Task: estimate the r²SCAN result for one impact of a neutral 50 eV Ar atom on rearranged form of bare β-Si3N4(0001) (incident along the normal, aimed at a point 0.1 Å from the highest atom, which is N, on a line that passes 0.10 Å from N at the top and 1.47 Å from Si 0.6 Å below the top, slab at 0 K, at the moment of the greatest force on the projectile) (remark: not checked against measurements; one trajectory, not a mean).
Answer: potential energy (relative to the slab at rest and the projectile far away) 17.65 eV

Task: estimate the RPBE on r2SCAN geometries result for one impact of a neutral 35 eV Ar atom on bare Ru(0001) slab (normal incidence, impact parameter 0.77 Å to a topmost Ru and 1.30 Å to a second Ru 2.0 Å below the top, T = 0 K, at maximum force on the projectile) (remark: not checked against measurements; one trajectory, not a mean).
Answer: potential energy (relative to the slab at rest and the projectile far away) 21.81 eV

Task: estimate the r2SCAN+rVV10 on r2SCAN geometries result for one impact of a neutral 50 eV Ar atom on clean TiN(100) (incident at 55° from the normal, on a line that passes 1.00 Å from N at the top and 0.68 Å from Ti 0.2 Å below the top, slab at 0 K, at the moment of the greatest force on the projectile) (remark: not checked against measurements; one trajectory, not a mean).
Answer: potential energy (relative to the slab at rest and the projectile far away) 18.05 eV

Task: estimate the RPBE on r2SCAN geometries result for one impact of a neutral 25 eV Ar atom on α-quartz SiO2(0001) with 9.7 geminal silanols per nm² (incident along the normal, aimed at a point 0.1 Å from the highest Si atom, on a line that passes 1.36 Å from O at the top and 1.42 Å from O 0.2 Å below the top, slab at 0 K, at the moment of the greatest force on the projectile) (remark: not checked against measurements; one trajectory, not a mean).
Answer: potential energy (relative to the slab at rest and the projectile far away) 11.54 eV

Q: What does r²SCAN give for one impact of a neutral 50 eV Ar atom on Cl/Si(100)-(2×1) (two Cl per dimer, one on each atom) (incident at 30° from the normal, on a line that passes 1.64 Å from Cl 1.9 Å above the top and 1.67 Å from Si at the top, slab at 0 K, at the moment of the greatest force on the projectile) (remark: not checked against measurements; one trajectory, not a mean)?
A: The potential energy (relative to the slab at rest and the projectile far away) is 22.96 eV.

Task: estimate the PBEsol on r2SCAN geometries result for one impact of a neutral 75 eV Ar atom on fluorinated monoclinic HfO2(-111), with 18.3 F per nm² (incident along the normal, aimed at a point 0.1 Å from the middle of the widest gap between the top atoms, on a line that passes 1.73 Å from F 1.0 Å above the top and 1.85 Å from F 0.3 Å above the top, slab at 0 K, at the moment of the greatest force on the projectile) (remark: not checked against measurements; one trajectory, not a mean).
Answer: potential energy (relative to the slab at rest and the projectile far away) 53.02 eV